Simulation summary

## α-quartz SiO₂(10-10) surface with 7.6 vicinal Si-OH groups per nm², etch step (*O)2SiF2 + H2O(g) → (*O)SiF2(OH) + *OH (H2O breaking the Si-O back bond; once the site has reacted with 1 HF), 1.31 nm² slab model
transition-state theory on HSE06-D3(BJ)//r²SCAN+rVV10 with a ωB97M-V cluster correction results
remark: r2SCAN+rVV10 missed its lab check on barriers; a higher saddle may lie on the way
log10 of the rate of crossing the barrier in s⁻¹ (from the gas at 1 Torr, per free site, 25 °C): -9.9
log10 of the rate of crossing the barrier in s⁻¹ (from the gas at 1 Torr, per free site, 250 °C): -5.1
log10 of the rate of crossing the barrier in s⁻¹ (from the gas at 1 Torr, per free site, 600 °C): -2.4
log10 of the rate constant of crossing the barrier in s⁻¹ (from the adsorbed state, 25 °C): -9.5
log10 of the rate constant of crossing the barrier in s⁻¹ (from the adsorbed state, 250 °C): -0.4
log10 of the rate constant of crossing the barrier in s⁻¹ (from the adsorbed state, 600 °C): 4.4